Calculated properties

* 2D heterostructure MoTeS/Mo0.25W0.75Se2: r2SCAN+rVV10 with HSE06 band edges conduction band lineup (top layer measured from the bottom layer) -1.11 eV
* 2D heterostructure molybdenum ditelluride/WSeTe: r2SCAN+rVV10 with HSE06 band edges conduction band lineup (top layer measured from the bottom layer) -0.497 eV